Fe2P2U [I4/mmm] by DFT (r2SCAN) => mean interband ε2 from 800 to 2500 nm 28
Pd2RhY3 [P4/mmm] by DFT (r2SCAN) => mean interband ε2 from 800 to 2500 nm 18
Ag3Pt [R-3m] by DFT (r2SCAN) => mean interband ε2 from 800 to 2500 nm 31
CoTiV [Amm2] by DFT (r2SCAN) => mean interband ε2 from 800 to 2500 nm 59
BaCaGe3 [Cmcm] by DFT (r2SCAN) => mean interband ε2 from 800 to 2500 nm 14
GeSi2Te3Y6 [C2/m] by r2SCAN+rVV10 => mean interband ε2 from 800 to 2500 nm 13
As2Hg [C2/m] by r2SCAN+rVV10 => mean interband ε2 from 800 to 2500 nm 14
Au6MgZn5 [Cmmm] by DFT (r2SCAN) => mean interband ε2 from 800 to 2500 nm 23
Sc5Ga3 [P63/mcm] by DFT (r2SCAN) => mean interband ε2 from 800 to 2500 nm 33
Ag5Ge [Cmmm] by DFT (r2SCAN) => mean interband ε2 from 800 to 2500 nm 36
I5La4S [C2/m] by r2SCAN+rVV10 => mean interband ε2 from 800 to 2500 nm 13
C2SnTi3 MAX phase by DFT (r2SCAN) => mean interband ε2 from 800 to 2500 nm 30
Mg4MnTa3N8 [R-3m] by DFT (r2SCAN) => mean interband ε2 from 800 to 2500 nm 3.7
ScPd3Zn2 [Cmmm] by DFT (r2SCAN) => mean interband ε2 from 800 to 2500 nm 32
Ca2CuRhSn4 [Amm2] by DFT (r2SCAN) => mean interband ε2 from 800 to 2500 nm 28
YScB4 [P6/mmm] by DFT (r2SCAN) => mean interband ε2 from 800 to 2500 nm 3.3
In3Te4 [C2/m] by r2SCAN+rVV10 => mean interband ε2 from 800 to 2500 nm 9.8
La2RhPd [P21/m] by DFT (r2SCAN) => mean interband ε2 from 800 to 2500 nm 20
CaYRh2Ga [Imm2] by DFT (r2SCAN) => mean interband ε2 from 800 to 2500 nm 32
Sc4CBi2 [I4/mmm] by DFT (r2SCAN) => mean interband ε2 from 800 to 2500 nm 21
VW5Al2 [P-4m2] by DFT (r2SCAN) => mean interband ε2 from 800 to 2500 nm 45
BRuY [P-6m2] by DFT (r2SCAN) => mean interband ε2 from 800 to 2500 nm 41
Al2MnTi [Cmcm] by DFT (r2SCAN) => mean interband ε2 from 800 to 2500 nm 33
InPaTc [C2/m] by DFT (r2SCAN) => mean interband ε2 from 800 to 2500 nm 35